Calculations on SrCaTi₂F₁₂ in R3̄m with DFT-PBEsol (remark: doubtful: the cell and its end members may not have kept one structure) yield an energy of mixing from SrTiF6 and CaTiF6 in the R-3m structure of -2.033 meV/atom.